We ran DFT-LDA on the neutral Si_Sn defect (site 2 of 2) in Sn2GeSiO8 (space group Cmm2, #35) (24-atom host supercell, chemical potentials taken from the elemental phases) (remark: doubtful: it includes the strain energy of another functional's geometry) and found that its formation enthalpy is -1.09 eV.